First-principles data

## (100) ordered CdSn0.5Ge0.5As2 surface [I-42m], 14.7 Å thick layer
r2SCAN meta-GGA results
ionization potential: 5.01 eV

## AgBr, (110) film, about 14 Å thick
DFT-LDA results
ionization potential: 5.26 eV

## KCuTe, (11-20)-oriented slab, thickness: approx. 11 Å, indexing: ordered cell
DFT (PBEsol) results
ionization potential: 3.92 eV

## InGaSe2 [C2/m], sheet, 1 layer
r2SCAN+D4 results
ionization potential: 6.03 eV

## ordered Ga0.5Al0.5N, (010)-oriented slab, around 8 angstroms thick, outermost gallium swapped out for boron
DFT-LDA results
ionization potential: 5.44 eV

## (11-20) FrNbF6 surface [R-3], 12.2 Å thick layer
r2SCAN meta-GGA results
ionization potential: 9.87 eV

## PbCdSn2S4 [Pm], sheet, 1 layer
rVV10 results
remark: doubtful
ionization potential: 3.94 eV

## W2Mo3S2Se8 [Cm], sheet, 1 layer
optB88-vdW results
ionization potential: 5.77 eV

## (11-20) ordered In0.75Al0.25As0.5Sb0.5 surface [P3m1], 6.6 Å thick layer
HISS+SOC results
ionization potential: 5.52 eV

## ordered In0.25Ga0.75Se, two-dimensional crystal
DFT (PBEsol) results
remark: doubtful
ionization potential: 5.93 eV

## (100) KLi2SbSe4 surface [I-42m], 10.5 Å thick layer
HSE06 hybrid DFT results
ionization potential: 6.44 eV

## CsAlTe2 [I4/mcm], (100) surface, 13.5 Å film
DFT (PBEsol) results
ionization potential: 5.24 eV

## (010) LaBrI2 surface [P2_1/m], 11.4 Å thick layer
vdW-DF2 results
ionization potential: 6.23 eV

## (100) BaAl2S4 surface [I422], 3.8 Å thick layer
BEEF-vdW results
ionization potential: 6.08 eV

## (11-20) Ti2Ru3Sb2 surface [R3m], 4.4 Å thick layer
DFT (PBEsol) results
ionization potential: 4.21 eV

## (11-20) KScSe2 surface [R3m], 13.8 Å thick layer
DFT (PBEsol) results
ionization potential: 4.34 eV

## (010) Mg2HgS3 surface [Fdd2], 18.2 Å thick layer
DFT (PBEsol) results
ionization potential: 6.30 eV

## (100) BaGaSbF surface [P4/nmm], 9.6 Å thick layer
TM results
ionization potential: 3.43 eV

## (11-20) YZnAsO surface [R-3m], 3.9 Å thick layer
r2SCAN meta-GGA results
ionization potential: 4.84 eV

## (010) ordered Mg0.5Cd0.5S0.5Se0.5 surface [Pmc2_1], 21.5 Å thick layer
PBEsol+D3 results
ionization potential: 6.02 eV

## cubic Cs2NaAlF6 [Fm-3m], (110) surface, 9.1 Å film
PBEsol+D3 results
ionization potential: 6.84 eV

## (001) K4InBr5 surface [I4/m], 9.8 Å thick layer
r2SCAN meta-GGA results
ionization potential: 5.11 eV

## ordered Hf0.8Zr0.2S2 [C2/m], two-dimensional crystal, 1L
r2SCAN+D3(BJ) results
ionization potential: 6.71 eV

## (11-20) Pb3CdS2Se2 surface [R-3m], 10.4 Å thick layer
r2SCAN meta-GGA results
ionization potential: 4.88 eV